Formula; Space group; Case; Functional; Result
Al6Rh2CoRu3; Cmmm; Pt on the Co site, substituted fraction x = 1/4; AM05; near-Fermi-level density of states (DOS, window half-width ≈ 0.4 eV) 0.480 states/eV per atom
IrRuSrSi2; I-4m2; -; PBEsol; near-Fermi-level density of states (DOS, window half-width ≈ 0.4 eV) 0.419 states/eV per atom
ZrCo2Si2; I4/mmm; -; AM05; near-Fermi-level density of states (DOS, window half-width ≈ 0.4 eV) 0.595 states/eV per atom
VLaOSe2; C2/m; Mn on the vanadium site (12-fold site), substituted fraction x = 1/6; PBEsol; "near-Fermi-level density of states (DOS, window half-width ≈ 0.4 eV) 0.549 states/eV per atom; DOS spin polarization near EF 86.62 %; net spin magnetisation per cell 14.09 μB; maximum site-projected spin moment 3.423 μB"
Pt3Cu4; R3; neutral Cu vacancy (site 1 of 2), 28-atom cell; HSEsol; near-Fermi-level density of states (DOS, window half-width ≈ 0.4 eV) 0.473 states/eV per atom
Rh2IrHf; P4/mmm; neutral O interstitial, periodic cell with 32 atoms; SG4; near-Fermi-level density of states (DOS, window half-width ≈ 0.4 eV) 0.782 states/eV per atom
Zn3AgTi12; P4/mmm; -; HSE06; near-Fermi-level density of states (DOS, window half-width ≈ 0.4 eV) 0.889 states/eV per atom
In3AuCa3SiGe; P-6; -; optB86b-vdW; near-Fermi-level density of states (DOS, window half-width ≈ 0.4 eV) 0.242 states/eV per atom
A15 PdV3; -; Ca on the vanadium site, substituted fraction x = 1/24; HSE06; near-Fermi-level density of states (DOS, window half-width ≈ 0.4 eV) 0.785 states/eV per atom
InGa5N4As2; Cm; neutral N vacancy (site 2 of 4), 36-atom cell; r2SCAN; near-Fermi-level density of states (DOS, window half-width ≈ 0.4 eV) 0.113 states/eV per atom
Y5SbBi4; Immm; neutral H interstitial, periodic cell with 30 atoms; HSE06; near-Fermi-level density of states (DOS, window half-width ≈ 0.4 eV) 0.153 states/eV per atom
Al4PtRh2; C2/m; -; TM; near-Fermi-level density of states (DOS, window half-width ≈ 0.4 eV) 0.293 states/eV per atom